DFT results

Co2ZnC (R3m, No. 160) by r²SCAN → interband ε2 (0.5 eV) 35, interband ε2 (0.75 eV) 48, interband ε2 (1 eV) 39, interband ε2 (1.25 eV) 27, interband ε2 (1.5 eV) 18, interband ε2 (2 eV) 16
La2Pd9Al16 (Immm, No. 71) by r²SCAN → interband ε2 (0.5 eV) 74, interband ε2 (0.75 eV) 49, interband ε2 (1 eV) 34, interband ε2 (1.25 eV) 26, interband ε2 (1.5 eV) 21, interband ε2 (2 eV) 16
VNi8B2 (C2/m, No. 12) by r²SCAN → interband ε2 (0.5 eV) 72, interband ε2 (0.75 eV) 53, interband ε2 (1 eV) 52, interband ε2 (1.25 eV) 47, interband ε2 (1.5 eV) 40, interband ε2 (2 eV) 31
ordered ZrSb0.5As0.25P0.25 (P-3m1, No. 164) by r²SCAN → interband ε2 (3 eV) 15, interband ε2 (5 eV) 9.4
PtZn8 (I4/mmm, No. 139) by r²SCAN → interband ε2 (3 eV) 9.1, interband ε2 (5 eV) 5.5
BiHfTe (R-3m, No. 166) by r2SCAN+rVV10 → interband ε2 (3 eV) 7.7, interband ε2 (5 eV) 8.7
SrLaAg10 (Pmmm) by r²SCAN → interband ε2 (3 eV) 3.4, interband ε2 (5 eV) 5.1
CaLa2Ru6P6 (Immm) by r²SCAN → interband ε2 (3 eV) 12, interband ε2 (5 eV) 10
YTe3 (Cmcm, No. 63) by r2SCAN+rVV10 → interband ε2 (0.5 eV) 27, interband ε2 (0.75 eV) 32, interband ε2 (1 eV) 13, interband ε2 (1.25 eV) 6.4, interband ε2 (1.5 eV) 3.9, interband ε2 (2 eV) 2.2
Y3Pt5Cu2 (P4/mbm, No. 127) by r²SCAN → interband ε2 (0.5 eV) 86, interband ε2 (0.75 eV) 64, interband ε2 (1 eV) 42, interband ε2 (1.25 eV) 28, interband ε2 (1.5 eV) 26, interband ε2 (2 eV) 17
Ca2Pt4Sn3Bi (P-4m2, No. 115) by r²SCAN → interband ε2 (0.5 eV) 78, interband ε2 (0.75 eV) 53, interband ε2 (1 eV) 41, interband ε2 (1.25 eV) 26, interband ε2 (1.5 eV) 17, interband ε2 (2 eV) 12
Ca2MgZn3 (R-3m) by r²SCAN → interband ε2 (0.5 eV) 68, interband ε2 (0.75 eV) 39, interband ε2 (1 eV) 44, interband ε2 (1.25 eV) 21, interband ε2 (1.5 eV) 17, interband ε2 (2 eV) 8.8
Sc3PdCu2In3 (P-62m, No. 189) by r²SCAN → interband ε2 (0.5 eV) 30, interband ε2 (0.75 eV) 41, interband ε2 (1 eV) 27, interband ε2 (1.25 eV) 26, interband ε2 (1.5 eV) 25, interband ε2 (2 eV) 21
YScZr2As4 (P2/m, No. 10) by r²SCAN → interband ε2 (3 eV) 10, interband ε2 (5 eV) 11
Mo3P (I-42m) by r²SCAN → interband ε2 (0.5 eV) 122, interband ε2 (0.75 eV) 71, interband ε2 (1 eV) 60, interband ε2 (1.25 eV) 56, interband ε2 (1.5 eV) 48, interband ε2 (2 eV) 33
Ti6PtSb2 (P-62m) by r²SCAN → interband ε2 (0.5 eV) 52, interband ε2 (0.75 eV) 41, interband ε2 (1 eV) 38, interband ε2 (1.25 eV) 37, interband ε2 (1.5 eV) 31, interband ε2 (2 eV) 21
Mg2ZrNb3N6 (C2/m, No. 12) by r²SCAN → interband ε2 (0.5 eV) 8.7, interband ε2 (0.75 eV) 27, interband ε2 (1 eV) 26, interband ε2 (1.25 eV) 21, interband ε2 (1.5 eV) 19, interband ε2 (2 eV) 9.0
CaScTiIr2 (I-4m2, No. 119) by r²SCAN → interband ε2 (0.5 eV) 43, interband ε2 (0.75 eV) 26, interband ε2 (1 eV) 20, interband ε2 (1.25 eV) 19, interband ε2 (1.5 eV) 17, interband ε2 (2 eV) 16
Zr2NbFe5B2 (P4/mbm, No. 127) by r²SCAN → interband ε2 (0.5 eV) 19, interband ε2 (0.75 eV) 18, interband ε2 (1 eV) 17, interband ε2 (1.25 eV) 25, interband ε2 (1.5 eV) 30, interband ε2 (2 eV) 33
Mg2RhSn2 (C2/m, No. 12) by r²SCAN → interband ε2 (3 eV) 13, interband ε2 (5 eV) 6.8
inverse perovskite La3SnN by r2SCAN+rVV10 → interband ε2 (3 eV) 11, interband ε2 (5 eV) 8.2
Pd3Bi2Sb (Cmcm, No. 63) by r²SCAN → interband ε2 (3 eV) 9.1, interband ε2 (5 eV) 5.5
Sc4AuZn3 (P4/mmm, No. 123) by r²SCAN → interband ε2 (3 eV) 10, interband ε2 (5 eV) 7.3
Hf5Ni2Pt (Ibam, No. 72) by r²SCAN → interband ε2 (3 eV) 13, interband ε2 (5 eV) 9.7
La8GaAl2 (C2/m, No. 12) by r²SCAN → interband ε2 (0.5 eV) 92, interband ε2 (0.75 eV) 58, interband ε2 (1 eV) 45, interband ε2 (1.25 eV) 39, interband ε2 (1.5 eV) 34, interband ε2 (2 eV) 25
Y2Al2Sn (Cmmm, No. 65) by r²SCAN → interband ε2 (0.5 eV) 22, interband ε2 (0.75 eV) 25, interband ε2 (1 eV) 25, interband ε2 (1.25 eV) 28, interband ε2 (1.5 eV) 30, interband ε2 (2 eV) 27
NiRu2 (Cmcm) by r²SCAN → interband ε2 (0.5 eV) 127, interband ε2 (0.75 eV) 95, interband ε2 (1 eV) 85, interband ε2 (1.25 eV) 74, interband ε2 (1.5 eV) 66, interband ε2 (2 eV) 51
ordered Sr0.5Ca0.5As (P-62m, No. 189) by r2SCAN+rVV10 → interband ε2 (0.5 eV) 0.00, interband ε2 (0.75 eV) 0.00, interband ε2 (1 eV) 0.00, interband ε2 (1.25 eV) 0.57, interband ε2 (1.5 eV) 0.36, interband ε2 (2 eV) 16
WPt5 (Cmmm, No. 65) by r²SCAN → interband ε2 (3 eV) 23, interband ε2 (5 eV) 6.8
Yb5Pt3 (P6_3/mcm, No. 193) by r²SCAN → interband ε2 (3 eV) 7.8, interband ε2 (5 eV) 6.6
SrCuAlGe2 (I-4m2) by r²SCAN → interband ε2 (3 eV) 18, interband ε2 (5 eV) 8.4
La3Sn (Pm-3m, No. 221) by r²SCAN → interband ε2 (0.5 eV) 59, interband ε2 (0.75 eV) 49, interband ε2 (1 eV) 44, interband ε2 (1.25 eV) 34, interband ε2 (1.5 eV) 23, interband ε2 (2 eV) 19